First-principles data

Compound, Space group, Theory, Result
tetragonal Pd9Mn2Hf, P4/mmm, r2SCAN + spin-orbit coupling, μ_orb of Mn (spins ∥ c) 0.014 μB; orbital moment of Mn for a-axis magnetisation 0.014 μB
cubic CrKCs2H6, Fm-3m, r2SCAN + spin-orbit coupling, orbital magnetic moment of chromium with spins along [1 1 −1] -0.019 μB; orbital magnetic moment of chromium with spins along [1 −1 0] -0.019 μB
MgFeP, Pnma, r2SCAN + spin-orbit coupling, orbital moment of Fe for a-axis magnetisation 0.059 μB; orbital magnetic moment of iron with spins along the b axis 0.056 μB
monoclinic Pt5Pd5Co2, C2/m, r2SCAN + spin-orbit coupling, local orbital moment on Co with [1 0 0.45] as the spin quantisation axis 0.064 μB
orthorhombic Ir2Ni3Fe3, Immm, r2SCAN + spin-orbit coupling, orbital magnetic moment of iridium with spins along the b axis 0.018 μB
tetragonal MnScLaGe2, I-4m2, r2SCAN + spin-orbit coupling, μ_orb of Mn (spins ∥ c) 0.009 μB; orbital moment of Mn for a-axis magnetisation 0.010 μB
tetragonal Cu2Rh5Cr, I4/mmm, r2SCAN + spin-orbit coupling, μ_orb of Cr (spins ∥ c) 0.011 μB; orbital moment of Cr for a-axis magnetisation 0.018 μB
Nb2FeCoIr2Zn2, P-4m2, r2SCAN + spin-orbit coupling, orbital magnetic moment of iron with spins along [110] 0.067 μB; orbital magnetic moment of cobalt with spins along [110] 0.039 μB; μ_orb of Fe (spins ∥ c) 0.067 μB; μ_orb of Co (spins ∥ c) 0.037 μB
orthorhombic MnSr2As2, Ibam, r2SCAN + spin-orbit coupling, local orbital moment on Mn with [1 −0.20 0] as the spin quantisation axis 0.016 μB; local orbital moment on Mn with [0.73 1 0] as the spin quantisation axis 0.016 μB
tetragonal ZnNi2Fe, P4/mmm, r2SCAN + spin-orbit coupling, μ_orb of Fe (spins ∥ c) 0.057 μB; orbital moment of Fe for a-axis magnetisation 0.048 μB
orthorhombic MnBaO2Cl, Cmcm, r2SCAN + spin-orbit coupling, orbital moment of Mn for a-axis magnetisation -0.001 μB
tetragonal In2Pd9Mn, P4/mmm, r2SCAN + spin-orbit coupling, μ_orb of Mn (spins ∥ c) 0.016 μB; orbital moment of Mn for a-axis magnetisation 0.015 μB